{"compound": "Pd16ON31", "space_group": "R3", "method": "PBEsol+DMFT", "maximum PM-phase persistent d-shell moment [μ_B]": 0.033, "maximum instantaneous local moment of a d shell [μ_B]": 0.977}